First-principles data

trigonal K$_{4}$O$_{6}$SbTa (P3) was studied in PBE, where its lowest optical-branch frequency at the BZ center (negative for an imaginary mode) equals 57.61 cm-1.